First-principles data

With DFT (r2SCAN), we obtain for RbGeH3 in P21/m an electron effective mass m* along a direction tilted 4° from the reciprocal axis a* of 0.41 m0, an electron effective mass along [010] of 0.65 m0 and an electron effective mass at 4° from the c axis of 1.4 m0.

With DFT (r2SCAN), we obtain for Ba3La4O9 in R3 an in-plane electron effective mass m*_ab of 0.76 m0 and an electron m* (∥ c) of 0.66 m0.